crystal; space group; case; functional; remark; result
clean (110) surface of molybdenum; -; "band of the skeletal bend at N bonded to two C and two Mo (mixed with the Mo-N stretch of N bonded to two C and two Mo; the lower in wavenumber of 2 such; one mode per cell) at the reacting site after the step NMe2* → MeN=CH2* + H* (earlier: NMe2 is adsorbed alone), A_cell = 1.1 nm²"; rev-vdW-DF2; "not checked against measurements; the product may have lower forms"; infrared intensity (per cell, field normal to the surface) 0.3 km/mol
Br-substituted a-HfO2 that started with 6.7 OH per nm², with 3.3 Br per nm² replacing OH; -; recoil ejection of Br from the surface, T = 0 K, cell area A = 1.19 nm², outward recoil ⊥ surface, Br bound to 2 substrate Hf atoms, height −2.00 Å relative to the topmost atom; r2SCAN; a learned potential made the glass; "mean length of its Br-Hf bonds to the surface (before the kick) 2.85 Å; Bader charge of the kicked Br (before the kick) -0.65 e; mean Bader charge of the Hf bonded to it (before the kick) 2.54 e"
amorphous oxide with a metal composition of In:Ga:Zn = 1:4:1; -; "O atom (bonded to 2 In, 1 Ga and 1 Zn; 3.22 Å from the defect) at an O vacancy (charge +2; the missing O was bonded to 1 In, 2 Ga and 1 Zn; nearest metals In at 2.4 Å, Ga at 2.5 Å, Zn at 2.7 Å, Ga at 2.8 Å and Zn at 3.2 Å)"; HSE06 on r²SCAN geometries; "such values missed their lab check; a learned potential made the glass; includes a lasting rearrangement of the glass"; quadrupole coupling C_Q of ¹⁷O 2.01 MHz
beta-Ga2O3; C2/m; Li-for-Ga substitution adjacent to a Sn-for-Ga substitution, charge +1, spin 1, on the Ga site with 4 O at a mean 1.84 Å and the Ga site with 6 O at a mean 2.00 Å, about Cs symmetry, nucleus: Ga with 4 O at 1.81 to 1.89 Å, 1.89 Å from the atom with the most spin, mean of 2 alike; HSE06; the isotropic part lacks core polarization; "principal ⁶⁹Ga hyperfine value (smallest in size) -39.2 MHz; principal ⁶⁹Ga hyperfine value (middle in size) -40.6 MHz; principal ⁶⁹Ga hyperfine value (largest in size) -41.5 MHz"